Calculated properties

rhombohedral GeTe(01$\bar{1}$5) surface; r2SCAN+rVV10; electron affinity χ from a semilocal functional: 4.10 eV; semilocal ionisation potential IP = E$_{vac}$ − E$_V$: 4.65 eV; vs lab value: GeTe (R3m): electron affinity = 4.2 eV (2e+20 carriers per cm³, from Al-Al2O3-GeTe junction, tunnelling)
Y$_2$MoTe$_3$O$_{12}$(100) surface [Pnma, No. 62]; r2SCAN+rVV10; electron affinity χ from a semilocal functional: 3.69 eV; semilocal ionisation potential IP = E$_{vac}$ − E$_V$: 6.92 eV
defect chalcopyrite HgAl$_2$Se$_4$(100) surface; r²SCAN; electron affinity χ from a semilocal functional: 4.94 eV; semilocal ionisation potential IP = E$_{vac}$ − E$_V$: 6.89 eV